First-principles data

When KMnHfS<sub>3</sub> (space group Cmcm, #63) is calculated with DFT (r2SCAN), the electrons per atom (filled shells, K 3p) is 6.0, the band centre from the Fermi level (filled shells, K 3p) is -15.28 eV, the electrons per atom (filled shells, Mn 3d) is 5.5, the band centre from the Fermi level (filled shells, Mn 3d) is -3.36 eV, the electrons per atom (filled shells, Hf 5d) is 2.9 and the electrons per atom (filled shells, S 3p) is 4.8.
When Sb3Te2S (space group P-3m1) is calculated with r2SCAN+rVV10, the electrons per atom (filled shells, Te 5p) is 4.2, the band centre from the Fermi level (filled shells, Te 5p) is -3.23 eV, the electrons per atom (filled shells, S 3p) is 4.6 and the band centre from the Fermi level (filled shells, S 3p) is -3.77 eV.
When Cs<sub>6</sub>HBr<sub>5</sub> (space group C2/m, #12) is calculated with r2SCAN+rVV10, the electrons per atom (filled shells, Cs 5p) is 6.0, the band centre from the valence band top (filled shells, Cs 5p) is -7.99 eV, the electrons per atom (filled shells, H 1s) is 1.6, the band centre from the valence band top (filled shells, H 1s) is -0.03 eV, the electrons per atom (filled shells, Br 4p) is 5.8 and the band centre from the valence band top (filled shells, Br 4p) is -2.02 eV.
When Hf3Zr3Al2 (space group R32) is calculated with DFT (r2SCAN), the electrons per atom (filled shells, Hf 5d) is 3.0, the band centre from the Fermi level (filled shells, Hf 5d) is -1.56 eV, the electrons per atom (filled shells, Zr 4d) is 3.1, the band centre from the Fermi level (filled shells, Zr 4d) is -1.52 eV, the electrons per atom (filled shells, Al 3p) is 2.5 and the band centre from the Fermi level (filled shells, Al 3p) is -2.32 eV.